Calculated properties

Within DFT (r2SCAN), a Zn atom (bonded to 4 O; 2.95 Å from the defect) at an O vacancy holding one H (charge -1; as H on metal; the missing O was bonded to 4 Zn; nearest metals Zn at 1.9 Å, Zn at 2.1 Å, Zn at 2.1 Å, Zn at 2.8 Å and Zn at 3.0 Å) in a-InGaZnO (In:Ga:Zn = 1:1:4) (remark: not checked against measurements; a learned potential made the glass; it may ionize in a larger cell; metals trap two of the electrons, and in HSE06 such forms are almost never as stable as charge +1; without the cell's charged background, about 0.2 eV higher per unit of positive charge; with the core hole its sign may differ) is found to have an initial-state contribution to the Zn 1s binding energy shift from the average over Zn atoms in the defect-free film of 0.14 eV and an initial-state ΔBE(Zn 1s) vs. the same atom without the defect of 0.12 eV. Within DFT (r2SCAN), a Zn atom (bonded to 4 O; 3.19 Å from the defect) at an O vacancy (charge +2; the missing O was bonded to 1 In, 1 Ga and 1 Zn; nearest metals Zn at 2.3 Å, In at 2.6 Å, Ga at 2.7 Å, Zn at 3.2 Å and In at 3.4 Å) in glassy InGaZnO4 (remark: not checked against measurements; a learned potential made the glass; without the cell's charged background, about 0.2 eV higher per unit of positive charge; with the core hole its sign may differ) is found to have an initial-state contribution to the Zn 1s binding energy shift from the average over Zn atoms in the defect-free film of -0.01 eV and an initial-state ΔBE(Zn 1s) vs. the same atom without the defect of 0.03 eV.